Compound & System & Theory & Remark & Initial-state O 1s binding-energy shift (averaged over the O within 4 Å of the defect, relative to the same atoms without it, mean over 12 sites) [eV] & Initial-state O 1s binding-energy shift (averaged over the O within 4 Å of the defect, relative to the same atoms without it, lowest of 12 sites) [eV] & Initial-state O 1s binding-energy shift (averaged over the O within 4 Å of the defect, relative to the same atoms without it, highest of 12 sites) [eV] \\
\hline
amorphous In-Ga-Zn oxide (In:Ga:Zn = 1:2:1) & O vacancy holding one H (charge -1; with two electrons trapped on metals) & r²SCAN & not checked against measurements; a learned potential made the glass; without the cell's charged background, about 0.2 eV higher per unit of positive charge; with the core hole its sign may differ; some sites may ionize in a larger cell; some sites aren't minima in HSE06; some sites include a lasting rearrangement of the glass; most sites are probably less stable than at charge +1 & -0.04 & -0.16 & 0.08 \\